According to r2SCAN, a Se-on-Br substitution in PtCs2Cl2Br2 [No. 25] (on 1 of 8 sublattice sites) has a total spin magnetic moment of the cell of 1 Bohr magnetons and a max. atomic spin moment m_s of 0.377 Bohr magnetons.
According to r2SCAN, the RhNb2 (101) surface [No. 140] (6.0 Å thin film) has a density of states within about 0.2 eV of the Fermi energy of 0.990 states/eV per atom.
At the PBEsol level, the PtIrZr4 (101) surface [No. 124] (4.2 Å thin film) shows a density of states within about 0.2 eV of the Fermi energy of 1.239 states/eV per atom.
At the r2SCAN level, a Cl-on-N substitution in Cu3N [No. 221] (on 1 of 8 sublattice sites) shows a lattice parameter along the a axis of 3.781 Å, an average of the 6 shortest interatomic distances from the doping site of 2.695 Å and a ΔV_atom/V_atom of -0.624 %.